DFT results

Calculations on the (La_{Zr} + Sc_{Zr}) complex in monoclinic O2Zr (P21/c) (charge -1, spin 1/2, about C1 symmetry, nucleus: Zr with 7 O at 2.06 to 2.23 Å, 3.11 Å from the atom with the most spin) with hybrid DFT (HSE06) (remark: this charge is never the stable one) yield a quadrupole coupling eQVzz/h of ⁹¹Zr of -19.6 MHz, a field-gradient asymmetry η of 0.62, a net spin on the atom (in its Voronoi cell) of -0.006 electrons, a net s spin on the atom (in its PAW sphere) of -0.001 electrons and a net d spin on the atom (in its PAW sphere) of -0.004 electrons.